Simulation summary

crystal, symmetry, system, functional, remark, result
Zr3C2, R-3m, -, HISS, -, N(E) within ~0.4 eV of EF 0.405 states/eV per atom
As2AuBaPt, Cmme, -, r2SCAN meta-GGA, -, length of lattice vector a 6.525 Å; cell length b 6.534 Å; unit-cell edge length c 10.30 Å
AgIn2SbTe2, Cmc2_1, -, PET-MAD-S 1.6+D3(BJ) (machine-learned potential), -, VRH shear modulus G 11.94 GPa; Young's modulus (Voigt–Reuss–Hill average) 32.15 GPa; Hill-averaged Poisson ratio 0.347; polycrystalline longitudinal sound velocity 2.961 km s⁻¹; aggregate shear-wave velocity VS 1.433 km s⁻¹; Debye temperature (elastic) 148.0 K
ordered Si0.5Ge0.5, C2, "(100) face, 12.3 Å layer with hydrogen surface passivation", TPSS, -, computed Eg^dir 1.498 eV
Cd5HgS6, P2, "Cl_S (next to 4 Cd), 1/12 substitution", r2SCAN meta-GGA, -, energy of substitution 0.48 eV
Ge2Ir3Mn3SiZr3, Imm2, -, DFT (PBEsol), -, formation energy from the elements -0.48 eV atom⁻¹
ordered W0.4Mo0.6Se2, -, "P_Se (site 2 of 5) in a sheet, 1/20 substitution", HISS, doubtful: the result may have an error that comes from the set-up or the analysis, maximum local spin moment 0.316 μB
Co4IrTi, F-43m, "Nb_Ti, x_Nb = 12.5%", DFT (PBEsol), -, N(E) within ~0.4 eV of EF 1.270 states/eV per atom; spin polarization P close to the Fermi level -50.58 %; net μ_spin per cell 46.36 μB; maximum local spin moment 1.494 μB
Al12Fe3Ru, Amm2, -, DFT-LDA, -, computed VBM–CBM gap 0.00 eV
Fe2GaTi, Fm-3m, "(110) face, 8.1 Å thick film", PBEsol+SOC, -, N(E) within ~0.2 eV of EF 0.923 states/eV per atom; maximum local spin moment 1.803 μB
tetragonal spinel O4V2Zn, -, "Cr_V, 1/8 substitution", DFT (PBEsol), -, length of lattice vector a 5.850 Å; unit-cell edge length c 8.328 Å; avg. dopant–NN distance (6 neighbors) 1.983 Å; volume change per atom -0.238 %
low-temperature orthorhombic NaCN, Pmmn, "(001) surface, 4.9 Å film", DFT-LDA, -, ionization potential 7.21 eV
Ba2SSr4Te5, P-1, -, DFT (PBEsol), -, static dielectric constant 13.6
Bi4O12Si3, I-43d, "Se_Si, 1/6 substitution", r2SCAN meta-GGA, doubtful: two programs disagree under PBEsol, energy of substitution 8.29 eV
Sc2C3N6, C2/m, "neutral C vacancy (site 1 of 2), 33-atom cell", M06-2X, -, computed largest Eg near the Fermi energy 3.035 eV; computed occupied-unoccupied gap 2.192 eV
Hg3S4Se2Zn3, Cm, -, HISS+SOC, -, computed largest Eg near the Fermi energy 1.628 eV; computed occupied-unoccupied gap 1.628 eV
InS6Sb3, Cmc2_1, -, r2SCAN meta-GGA, doubtful: it includes the strain energy of another functional's geometry, formation energy from the elements -0.33 eV atom⁻¹
Al5Ni4Ru, P4/m, "(101) face, 10.7 Å thick film", DFT-LDA, doubtful: it includes the strain energy of another functional's geometry, surface energy per unit area 2.50 J m⁻²
FeGa5, I4/mcm, "Zn substituting for Ga (2-fold site), 1 in 20", DFT (PBEsol), doubtful, net μ_spin per cell 2.925 μB
Fe3Pd2Pt, Pmmm, -, PET-OMat-S (machine-learned potential), -, VRH shear modulus G 122.2 GPa; Young's modulus (Voigt–Reuss–Hill average) 242.9 GPa; Hill-averaged Poisson ratio -0.006; polycrystalline longitudinal sound velocity 4.462 km s⁻¹; aggregate shear-wave velocity VS 3.164 km s⁻¹; Debye temperature (elastic) 433.6 K
AgAs2CuGa4Te4, C222, -, optPBE-vdW, -, VRH shear modulus G 21.37 GPa; Young's modulus (Voigt–Reuss–Hill average) 55.61 GPa; highest Γ-point phonon frequency of the simulation cell 231.3 cm⁻¹; Hill-averaged Poisson ratio 0.301; polycrystalline longitudinal sound velocity 3.714 km s⁻¹; aggregate shear-wave velocity VS 1.982 km s⁻¹
MgO4Ru, -, "slab cut parallel to the (001) plane, ~8 Å thick ({101} of the parent tetragonal lattice)", DFT (PBEsol), -, WF 5.47 eV
In7GaSe6S2, P3m1, "Pb substituting for In (site 2 of 7), 1 in 21", rVV10, doubtful, net μ_spin per cell 0.344 μB; maximum local spin moment 0.040 μB
CoFe2Mn2, Fmmm, -, PET-OMat-S (machine-learned potential), without LO-TO splitting, highest optical phonon frequency at Γ 297 cm⁻¹